CaAlSiN3 in P21, (100) surface, 9.8 Å film by DFT (LDA) (remark: doubtful: it includes the strain energy of another functional's geometry) → surface energy 1.73 J/m2
(10-10) Ca3PtGa3Sn2 surface in P-62m, 18.7 Å film by DFT-r2SCAN → work function 3.37 eV
ZrSOI2 in P-1 by HSE06+D3 → density 4.468 g/cm³, mean distance to the nearest neighbour 2.284 Å, lattice constant a 6.954 Å, lattice constant b 6.992 Å, lattice constant c 7.598 Å, mean distance from S to its nearest neighbour 1.697 Å
TaMoCo5Al in Amm2 by HISS (remark: doubtful: the cell may not be fully relaxed) → density of states within about 0.4 eV of the Fermi level 0.434 states/eV per atom